Simulation summary

Within HISS, HfTaSeTe3 (Pm) (-2% biaxial strain parallel to (001)) is found to have a theoretical band gap of 0.00 eV.
Within HSE06, GdAsO4 (I41/a) is found to have a theoretical band gap of 5.90 eV.
Within r²SCAN+rVV10, CAsF5N2OSe2 (P21/c) (at the lattice parameters of CAsF5N2OS2) is found to have a theoretical band gap of 2.34 eV.
Within EV93, AgCuZnSnTe4 (C2) is found to have a theoretical band gap of 0.00 eV.
In2Al3PAs4 (Imm2) was studied in GW (G0W0 from r²SCAN), where its theoretical band gap equals 1.97 eV.
Within PBEsol, HgSnN2 (I-42d) is found to have a theoretical band gap of 0.00 eV.
Within HSE06, NaBeAs (P63/mmc) (+1% biaxial strain in the (10-10) plane) is found to have a theoretical band gap of 1.95 eV.
Within r2SCAN, ordered Mg0.5Cd0.5Se (R3m) is found to have a theoretical band gap of 1.71 eV.